Computed values

## orthorhombic lanthanum tantalate(0 1 0) [Cmc2$_{1}$, No. 36], 7.5 Å thick
vdW-DF-C09 results
CBM depth below vacuum: 3.12 eV

## LiZn, (111)-oriented slab, ~14 Å thick, outermost Zn replaced by Al
PBEsol results
average nearest-neighbour interatomic distance: 2.591 Å
vertical distance between the top and bottom atoms: 13.01 Å
distance from a substituted site to the nearest host atom in the film: 2.625 Å

## orthorhombic NbVP$_{2}$ [Imm2, No. 44]
PBE results
unit-cell parameter a: 3.241 Å
unit-cell parameter b: 3.284 Å
c-axis length: 11.04 Å
density ρ: 5.815 g cm⁻³
average nearest-neighbour interatomic distance: 2.446 Å
closest atom–atom distance: 2.408 Å

## ZrSn2Se5S, sheet
WC results
remark: doubtful: it includes the strain energy of another functional's geometry
formation energy per atom: -0.66 eV per atom

## SrIn$_{2}$, (10$\bar{1}$0)-oriented slab, ~9 Å thick
PBEsol results
remark: doubtful
DOS near E$_{F}$ (about ±0.2 eV): 0.851 states/eV per atom

## trigonal AlBN$_{2}$(11$\bar{2}$0) [P3m1, No. 156], 4.3 Å thick
r²SCAN results
IP: 5.14 eV

## orthorhombic ZnSb [Pbca], (100) surface, 9.4 Å film
PBE+D3 results
CBM depth below vacuum: 3.96 eV

## TiSnO4 [I-4m2], (100) surface, 5.8 Å film
AM05 results
γ$_{surf}$: 0.65 J/m²

## HfZrTiN3 [Imm2], (010) surface, 8.9 Å film
r²SCAN results
DOS near E$_{F}$ (about ±0.2 eV): 0.437 states/eV per atom

## cubic potassium bismuthide
PET-MAD-S 1.6 (machine-learned potential) results
formation energy per atom: -0.52 eV per atom
measured: K3Bi (P63/mmc): formation enthalpy = -226.5 kJ/mol

## WSSe [R3m], neutral S-on-Se antisite, 36-atom cell
PBE+D3(BJ) results
mean outward displacement of first-shell atoms from the defect site: -0.010 Å
maximum host-atom displacement Δr$_{max}$: 0.037 Å

## LaPtGe [I41md], (110) surface, 7.6 Å film
SevenNet-l3i5 (machine-learned potential) results
γ$_{surf}$: 0.90 J/m²

## monoclinic HfSnSe$_{2}$Te$_{2}$ [Pm, No. 6], isolated sheet, N = 2 layers
optB88-vdW results
DOS near E$_{F}$ (about ±0.2 eV): 0.253 states/eV per atom

## sinoite (disilicon dinitride oxide)
r²SCAN results
G$_{VRH}$: 101.9 GPa
E$_{Hill}$: 244.5 GPa
VRH Poisson's ratio: 0.200
longitudinal wave velocity of the polycrystalline aggregate: 9.845 km s⁻¹
transverse acoustic velocity v$_{T}$ in polycrystalline form: 6.029 km s⁻¹
Debye temperature from elastic wave velocities: 868.7 K
measured: shear modulus = 100 GPa (ceramic, 99.6% dense), Young's modulus = 230 GPa (ceramic, extrapolated to zero porosity, MgO additive, ultrasonic phase comparison), Poisson's ratio = 0.2 (ceramic, hot pressed with 5 wt% MgO, 99% dense)

## monoclinic Ta$_{2}$WS$_{6}$ [Cm, No. 8]
PBE+D3(BJ) results
unit-cell parameter a: 5.640 Å
unit-cell parameter b: 9.770 Å
c-axis length: 6.219 Å
density ρ: 7.506 g cm⁻³
average nearest-neighbour interatomic distance: 2.427 Å
angle β between the conventional lattice vectors a and c: 107.6 °

## trigonal Ba$_{2}$SrTi$_{3}$O$_{9}$ [P3m1, No. 156]
PBEsol results
mean atomic volume: 12.5 Å^3/atom

## monoclinic CoNiAl$_{2}$(1 0 0) [P2$_{1}$, No. 4], 13.8 Å thick
PBE results
DOS near E$_{F}$ (about ±0.2 eV): 0.691 states/eV per atom

## face-centered cubic silver(0 0 1), 10.3 Å thick
SCC-DFTB (tight binding) results
DOS near E$_{F}$ (about ±0.2 eV): 0.317 states/eV per atom

## hexagonal SrCuSb(11$\bar{2}$0) [P6$_{3}$/mmc, No. 194], 8.9 Å thick
PBE results
CBM depth below vacuum: 2.85 eV

## trigonal GeSi$_{5}$C$_{5}$Sn [P3m1, No. 156], neutral V$_{\mathrm{C}}$ (site 3 of 5), pure-element reservoirs, 36-atom supercell
PET-OMAD-S (machine-learned potential) results
formation enthalpy: 2.71 eV

## rock-salt tin carbide(0 0 1), 7.1 Å thick
PBEsol results
γ$_{surf}$: 0.90 J/m²

## monoclinic Hf$_{2}$VSe$_{6}$ [C2/m, No. 12]
LDA results
calculated electronic band gap: 0.00 eV

## rhombohedral zinc silicon nitride [R3m, No. 160], neutral V$_{\mathrm{Zn}}$, calculated in a cell of 28 atoms
PBEsol results
mean outward displacement of first-shell atoms from the defect site: -0.032 Å
maximum host-atom displacement Δr$_{max}$: 0.098 Å

## InGa2Sb2As [P3m1]
PBEsol results
formation energy per atom: -0.10 eV per atom

## monoclinic Ge$_{2}$Si(1 0 0) [C2/m, No. 12], H-passivated thin film, t = 17.8 Å
r²SCAN results
nucleus-to-nucleus film thickness excluding hydrogen atoms: 15.78 Å
closest contact distance among atoms other than hydrogen: 2.349 Å

## monoclinic TiGeSi(0 0 1) [C2/c, No. 15], 8.7 Å thick
PBE results
average nearest-neighbour interatomic distance: 2.533 Å
extent of the slab's atomic coordinates along the surface normal: 6.966 Å
closest atom–atom distance: 2.440 Å

## monoclinic yttrium chloride [C2/m, No. 12]
PBE+D3(BJ) results
calculated lowest direct band-gap energy E$_{dir}$: 4.585 eV

## rhombohedral PbCdSTe(11$\bar{2}$0) [R3m, No. 160], 8.5 Å thick
PBE results
average nearest-neighbour interatomic distance: 2.607 Å
extent of the slab's atomic coordinates along the surface normal: 7.650 Å
closest atom–atom distance: 2.436 Å

## Co3Si2 [P-6m2], (11-20) surface, 3.8 Å film
PBEsol results
magnetic moment per atom: 0.36 Bohr magnetons per atom

## Ni4GeSi, (010) film, about 10 Å thick (on the ordered crystal's own axes), with Pt for the outermost Ge
PBEsol results
average nearest-neighbour interatomic distance: 2.308 Å
vertical distance between the top and bottom atoms: 9.241 Å
distance from a substituted site to the nearest host atom in the film: 2.455 Å

## Au$_{3}$Ag$_{2}$, (001)-oriented slab, approx. thickness: 7 Å, orientation: {110} (parent cubic basis), substitution: Cd for outermost Ag
PBE results
remark: doubtful
WF: 3.79 eV

## trigonal ZrFe$_{6}$Si$_{3}$Ge$_{3}$ [P3m1, No. 156]
TPSS results
remark: not the ground state; doubtful: it includes the strain energy of another functional's geometry
mixing energy relative to ZrFe$_{6}$Ge$_{6}$ and ZrFe$_{6}$Si$_{6}$ in the P6/mmm structure: 14.29 meV/atom